DFT results

Q: What does ωB97X-D3(BJ) give for gaseous RuFCl3 (name: trichlorofluororuthenium) (remark: a ground state's spin is unsure)?
A: The Hirshfeld charge on the Ru atom is 0.61 e, the Hirshfeld charge on the F atom is -0.22 e and the Hirshfeld charge on each Cl atom is -0.13 e.

Task: estimate the r²SCAN-D4//PBE0-D3(BJ) result for the gas-phase reaction GaH2Br → GaHBr + H (remark: not checked against measurements).
Answer: bond dissociation enthalpy at 298 K 313.5 kJ/mol